Q: What does MACE-MPA-0 (machine-learned potential) give for a (110)-oriented surface of vacancy-ordered double perovskite Cs2PbCl6 (Fm-3m) (3.8 Å film)?
A: The γ_surf is 0.09 J/m^2.

Q: What does SevenNet-l3i5 (machine-learned potential) give for the (010) surface of Y2ScNbO7 (Cm) (14.4 Å film)?
A: The γ_surf is 1.18 J/m^2.

Q: What does DFT-PBEsol give for a (11-20)-oriented surface of ordered In0.8Al0.2Sb (R3m) (9.1 Å film)?
A: The γ_surf is 0.45 J/m^2.

Task: estimate the optB88-vdW result for a (110)-oriented surface of Ca3BN3 (P4/mmm) (10.1 Å film) (remark: doubtful: it includes the strain energy of another functional's geometry).
Answer: γ_surf 0.87 J/m^2

Q: What does MACE-MPA-0 (machine-learned potential) give for a (100)-oriented surface of ε-Cu3Sn (Pmmn) (8.5 Å film)?
A: The γ_surf is 0.80 J/m^2.

Task: estimate the PET-OMAD-S+D3(BJ) (machine-learned potential) result for the (10-10) surface of wurtzite CdS (P63mc) (10.7 Å film).
Answer: γ_surf 0.60 J/m^2

Task: estimate the DFT-PBEsol result for a (100)-oriented surface of Co2NiSi6 (I4/mmm) (7.6 Å film) (remark: doubtful: it includes the strain energy of another functional's geometry).
Answer: γ_surf 1.92 J/m^2

Q: What does PET-OMat-S (machine-learned potential) give for a (110)-oriented surface of Fe2CoNiB2 (Fmm2) (7.1 Å film)?
A: The γ_surf is 2.45 J/m^2.

Task: estimate the DFT-PBEsol result for a (110)-oriented surface of NbW4 (I4/mmm) (6.7 Å film).
Answer: γ_surf 3.48 J/m^2

Task: estimate the DFT-r2SCAN result for the (11-20) surface of SrMn2As2 (P-3m1) (5.9 Å film) (remark: not the ground state; doubtful: it includes the strain energy of another functional's geometry).
Answer: γ_surf 0.72 J/m^2

Task: estimate the DFT-r2SCAN result for the (001) surface of rock-salt CaSe (Fm-3m) (8.8 Å film) (remark: doubtful: it includes the strain energy of another functional's geometry).
Answer: γ_surf 0.43 J/m^2

Q: What does DFT (LDA) give for a (010)-oriented surface of MgSn2O3 (P21/m) (6.0 Å film) (remark: doubtful: it includes the strain energy of another functional's geometry)?
A: The γ_surf is 0.72 J/m^2.

Task: estimate the MACE-MPA-0 (machine-learned potential) result for a (11-20)-oriented surface of La2GaAlO6 (R-3) (5.4 Å film).
Answer: γ_surf 0.91 J/m^2

Task: estimate the DFT (LDA) result for the (001) surface of GdSb (Fm-3m) (12.2 Å film).
Answer: γ_surf 0.71 J/m^2

Q: What does DFT-r2SCAN give for a (110)-oriented surface of CsCl-type TiRu (10.9 Å film) (remark: doubtful: it includes the strain energy of another functional's geometry)?
A: The γ_surf is 2.81 J/m^2.

Task: estimate the RPBE result for a (101)-oriented surface of SrCo2As2 (I4/mmm) (7.5 Å film) (remark: doubtful: it includes the strain energy of another functional's geometry).
Answer: γ_surf 0.70 J/m^2

Task: estimate the DFT (LDA) result for a (001)-oriented surface of C49-TiSi2 (7.1 Å film).
Answer: γ_surf 1.96 J/m^2

Q: What does DFT-PBEsol give for a (100)-oriented surface of ordered Ba0.5Sr0.5O2 (Pmn21) (5.1 Å film)?
A: The γ_surf is 0.44 J/m^2.

Q: What does DFT (LDA) give for the (11-20) surface of PbSnSSe (R3m) (6.4 Å film) (remark: doubtful: it includes the strain energy of another functional's geometry)?
A: The γ_surf is 0.61 J/m^2.

Q: What does AM05 give for a (11-20)-oriented surface of NaMoSO (R3m) (4.6 Å film) (remark: doubtful: it includes the strain energy of another functional's geometry)?
A: The γ_surf is 0.46 J/m^2.

Task: estimate the PET-MAD-S 1.6 (machine-learned potential) result for a (11-20)-oriented surface of ordered In0.5Ga0.5N (P3m1) (6.7 Å film).
Answer: γ_surf 1.41 J/m^2

Task: estimate the PW91 result for a (11-20)-oriented surface of SrPtAs (P63/mmc) (6.4 Å film) (remark: doubtful: it includes the strain energy of another functional's geometry).
Answer: γ_surf 0.97 J/m^2

Task: estimate the DFT-r2SCAN result for a (110)-oriented surface of SnSSe (Imma) (8.0 Å film).
Answer: γ_surf 0.33 J/m^2

Q: What does SevenNet-l3i5 (machine-learned potential) give for a (110)-oriented surface of galena (PbS) (Fm-3m) (8.3 Å film)?
A: The γ_surf is 0.22 J/m^2.